DFT results

hexagonal Mo5Ge3C (P6_3/mcm), B on the C site, 1 out of 4 by r²SCAN → unit-cell parameter a 7.418 Å, c 5.307 Å, doped-site bond distance d_avg, averaged over the 6 nearest neighbours 2.186 Å, relative change in volume per atom 0.154 %
orthorhombic indium gallium aluminum nitride InGa3Al2N6 (C222) by r²SCAN → unit-cell parameter a 4.539 Å, b lattice parameter 13.61 Å, c 4.536 Å
orthorhombic scandium zirconium nitride Sc3ZrN4 (Cmmm), C on the N site (next to 4 Sc and 2 Zr), 1 out of 16 by r²SCAN → unit-cell parameter a 6.407 Å, b lattice parameter 9.050 Å, c 3.205 Å, doped-site bond distance d_avg, averaged over the 6 nearest neighbours 2.262 Å, relative change in volume per atom 0.755 %
rhombohedral elemental antimony (R-3m), substitutional Hf atom, 1 out of 54 by r²SCAN → unit-cell parameter a 4.342 Å, c 11.49 Å, doped-site bond distance d_avg, averaged over the 6 nearest neighbours 2.975 Å, relative change in volume per atom -0.848 %